ωB97X-D3(BJ) predicts that gaseous W(NtBu)2(NMe2)2⁻ (doublet, anion of: bis(tert-butylimido)bis(dimethylamido)tungsten (BTBMW)) has a shortest W–N bond length (central atom to ligand) of 1.789 Å, a longest center-to-ligand W–N distance of 2.054 Å, a minimum N-W-N angle of 88 ° and a largest N–W–N bond angle of 117 °.